First-principles data

crystal	space group	functional	calculated band gap [eV]
Mn3Rh2Se8	C2/m	HSE06	0.56
Ba<sub>2</sub>Hf<sub>3</sub>S<sub>8</sub> (barium hafnium sulfide)	C2/m	r²SCAN+rVV10	2.02